{"formula": "monoclinic hafnium(IV) oxide", "sg": "No. 14", "case": "pair made of N in an interstitial position and N in an interstitial position, charge +1, spin 1/2, about C1 symmetry, nucleus: Hf with 7 O at 2.05 to 2.36 Å and 1 N at 2.31 Å, 3.35 Å from the atom with the most spin", "xc": "DD-PBE0 on HSE06 geometries", "remark": "this charge is never the stable one", "spin density integrated over the atom's Voronoi cell [electrons]": 0.012}
{"formula": "diamond cubic elemental silicon", "sg": "No. 227", "case": "pair made of the vacancy and F in an interstitial position, charge -1, spin 1, about C3v symmetry, nucleus: Si with 4 Si at 2.36 to 2.37 Å, 3.91 Å from the atom with the most spin, mean of 6 alike", "xc": "HSE06", "spin density integrated over the atom's Voronoi cell [electrons]": 0.028, "s-projected spin magnetization within the atom's PAW sphere [electrons]": 0.003, "p-projected spin magnetization within the atom's PAW sphere [electrons]": 0.009, "d-orbital spin population in the atom's PAW sphere [electrons]": 0.001}
{"formula": "4H-carborundum", "sg": "No. 186", "case": "pair made of substitutional Mg on the Si site and H in an interstitial position, 4H polytype, charge +1, spin 1, on the quasi-cubic site of Si, about Cs symmetry, nucleus: Si with 4 C at 1.85 to 1.90 Å, 3.74 Å from the atom with the most spin", "xc": "HSE06", "spin density integrated over the atom's Voronoi cell [electrons]": -0.002, "s-projected spin magnetization within the atom's PAW sphere [electrons]": -0.002, "p-projected spin magnetization within the atom's PAW sphere [electrons]": -0.006, "d-orbital spin population in the atom's PAW sphere [electrons]": 0.006}
{"formula": "β-Si3N4", "sg": "P63/m", "case": "Hf on Si's site, charge -1, spin 1/2, about Cs symmetry, nucleus: Si with 4 N at 1.65 to 1.75 Å, 3.06 Å from the atom with the most spin, mean of 2 alike", "xc": "PBEsol on HSE06 geometries", "spin density integrated over the atom's Voronoi cell [electrons]": 0.015}